Calculated properties

CH3NC(CH3)NC on the (111) surface of rhodium
functional: rev-vdW-DF2
net adsorbate charge (Bader partitioning of the electron density): -0.38 e
ΔΦ upon adsorption (1 adsorbate per 1.01 nm²): -0.93 eV
highest-frequency harmonic mode of the adsorbate: 3069 cm^-1